{"formula": "IrCoCu2Al4", "sg": "Cmm2", "case": "neutral Al vacancy (site 2 of 3), 32-atom cell, from the pure elements", "xc": "MACE-MPA-0 (machine-learned potential)", "formation energy E_f [eV]": 2.56}
{"formula": "GaAlNP", "sg": "Cm", "case": "(010) surface, 7.0 Å film", "xc": "PBE+D3", "CBM depth below vacuum [eV]": 3.85}
{"formula": "Ni2InBi", "sg": "Pmn21", "case": "(100) surface, 6.0 Å film", "xc": "DFT (PBEsol)", "mean nearest-neighbor separation [angstrom]": 2.549, "distance between the top and bottom atomic planes of the slab [angstrom]": 4.544, "minimum distance between any two atoms [angstrom]": 2.466}
{"formula": "(1 1 0)-oriented 3C-aluminium nitride surface", "case": "film 10.8 angstroms in thickness", "xc": "MEAM (force field)", "surface formation energy [J/m2]": 1.80}
{"formula": "Mo3Se5S", "case": "sheet", "xc": "HSE06@PBE", "calculated electronic band gap [eV]": 1.98}
{"formula": "Hf3CN2", "sg": "P-3m1", "case": "V_Hf^{0} (next to 6 N), 24-atom supercell, referenced to the pure elements", "xc": "PET-OMAD-S (machine-learned potential)", "formation energy E_f [eV]": 3.43}
{"formula": "ordered Hf0.5Zr0.5O2", "sg": "Pc", "case": "Li_i^{0}, periodic cell with 24 atoms", "xc": "mBJ", "calculated largest energy gap near the Fermi level [eV]": 4.815, "calculated electronic gap between occupied and empty levels [eV]": 0.000}
{"formula": "(1 1 0)-oriented cubic boron monoarsenide surface", "case": "film 8.4 angstroms in thickness", "xc": "PET-MAD-S 1.6 (machine-learned potential)", "surface formation energy [J/m2]": 1.61}
{"formula": "Ge3N4", "sg": "P31c", "case": "In substituting for Ge (site 2 of 2), 1 in 12", "xc": "DFT (PBEsol)", "substitutional energy [eV]": 2.99}
{"formula": "Bi4Sb2Te2S7", "case": "2D sheet", "xc": "vdW-DF-C09", "CBM depth below vacuum [eV]": 5.11}
{"formula": "Yb4SO3", "sg": "Pm-3m", "xc": "DFT (PBE)", "maximum phonon frequency at Γ (simulation cell) [1/cm]": 380.4, "direction-averaged hole mass mh (harmonic mean) [m_e]": 0.522}
{"formula": "Ge2BiGaTe5", "sg": "P3m1", "xc": "rev-vdW-DF2", "electronic DOS in a window of about ±0.4 eV centered on the Fermi energy [states/eV per atom]": 0.376}